DFT results

With r2SCAN meta-GGA, we obtain for one La interstitial in phosphorus-doped silica glass with one P per eight Si (q = 0, average of the lowest-energy sites of the cells) (remark: the glass is a bond-switching model) a QTAIM charge of La of 2.22 e and a M_tot of 1 μ_B. With harmonic transition-state theory on RPBE//rev-vdW-DF2, we obtain for the surface reaction Ir(CH2CHCH2)3(ads) → Ir(CH2CHCH2)2(CH2CHCH)(ads) + H(ads) on Al/Ir-terminated IrAl(110) initially covered with CH2CHCH2 at 2.8 per nm² (simulation cell of 1.79 nm² in the surface plane) (remark: may be too fast, as any rise to the separated fragments isn't counted) a log10 of the reactive sticking coefficient at 300 °C, neglecting site blocking by the layer of -19.6. Calculations on pyrite-type PtP2 (space group Pa-3) with rev-vdW-DF2 yield a top of the phonon spectrum, neglecting LO/TO splitting of 501 cm^-1, a ZPE of 0.054 eV atom⁻¹ and a molar vibrational entropy at 298 K (per mole of formula units) of 65.3 J/(mol K). With r2SCAN+rVV10, we obtain for one H2O molecule in amorphous SiO_x (x = 1.75) in a supercell of composition Si40O70 (lowest-energy site in one cell, centered 2.5 Å from the nearest atom of the pristine glass, shortest contact H–O 1.88 Å) (remark: not checked against measurements; the glass is a bond-switching model) an E_sol (vs. free gas, < 0 if bound) of -0.61 eV and a zero-point energy (ZPE) contribution to the energy of solution of 0.10 eV.